## PbWTe3 (P-1)
DFT-LDA results
magnetic moment per atom: 0.0 Bohr magnetons per atom

## La4SeSI4 (R-3m, rhombohedral)
r²SCAN+D4 results
average volume per atom: 35 Å³/atom